Calculations on the silver antimonide Ag3Sb (Pmmn, orthorhombic) (+3% biaxial (010) strain at constant perpendicular cell length) with DFT-LDA yield an electronic density of states near the Fermi level (within about 0.2 eV) of 0.250 states/eV per atom.
With DFT (PBEsol), we obtain for the iridium tungsten oxide IrWO5 (Amm2, orthorhombic) (+1.6% isotropic strain within the (001) plane) an electronic density of states near the Fermi level (within about 0.2 eV) of 0.287 states/eV per atom, a ΔE vs. the undeformed cell of 11.90 meV/atom and a mean in-plane stress (negative in compression) of 8.957 GPa.
Calculations on V3PdCu3Mg (P4mm) (+1.2% biaxial strain in the (001) plane) with DFT-LDA (remark: doubtful: the average over energy may be far from the value at the Fermi level itself, and can even change the other way) yield an electronic density of states near the Fermi level (within about 0.2 eV) of 0.608 states/eV per atom.
Calculations on the strontium titanium ruthenium oxide Sr2TiRuO6 (P4/mmm, tetragonal) (+2.4% isotropic strain within the (001) plane) with r2SCAN meta-GGA yield an electronic density of states near the Fermi level (within about 0.2 eV) of 0.162 states/eV per atom.
Calculations on SnPtSe4 (P2/m) (+1% biaxial strain in the (100) plane, other dimensions held) with rev-vdW-DF2 yield an electronic density of states near the Fermi level (within about 0.2 eV) of 0.100 states/eV per atom, a ΔE vs. the undeformed cell of 2.280 meV/atom and a mean in-plane stress (negative in compression) of 1.598 GPa.
Calculations on the tantalum tungsten molybdenum nitride TaWMoN3 (R3, rhombohedral) with r2SCAN meta-GGA (remark: doubtful: the average over energy may be far from the value at the Fermi level itself, and can even change the other way) yield an electronic density of states near the Fermi level (within about 0.2 eV) of 0.475 states/eV per atom.
With DFT (PBE), we obtain for B2 CoAl (uniaxial [111] strain of +1%) an electronic density of states near the Fermi level (within about 0.2 eV) of 0.453 states/eV per atom, a Fermi velocity averaged over the Fermi surface of 3.052 10⁵ m/s, a ΔE vs. the undeformed cell of 1.157 meV/atom and a stress along the uniaxial loading direction (positive for tension) of 3.227 GPa.
With WC, we obtain for MnPtNi6 intermetallic (Fm-3m, cubic) an electronic density of states near the Fermi level (within about 0.2 eV) of 1.216 states/eV per atom and a largest atomic spin magnetic moment of 3.354 Bohr magnetons.
With optB88-vdW, we obtain for Ti2Nb3N5 (C2/m) (-1% uniaxial strain along [100]) an electronic density of states near the Fermi level (within about 0.2 eV) of 0.441 states/eV per atom.
Calculations on W3Re intermetallic (Immm, orthorhombic) with SCAN yield an electronic density of states near the Fermi level (within about 0.2 eV) of 0.582 states/eV per atom and a Fermi velocity averaged over the Fermi surface of 6.712 10⁵ m/s.
With DFT-LDA, we obtain for the titanium niobium aluminum carbide TiNbAlC (P-6m2, hexagonal) (+1.6% biaxial (0001) strain at constant perpendicular cell length) an electronic density of states near the Fermi level (within about 0.2 eV) of 0.362 states/eV per atom, a ΔE vs. the undeformed cell of 9.183 meV/atom and a mean in-plane stress (negative in compression) of 6.514 GPa.
With PW91, we obtain for cubic ReO3 (+1% isotropic strain within the (110) plane) (remark: doubtful) an electronic density of states near the Fermi level (within about 0.2 eV) of 0.226 states/eV per atom.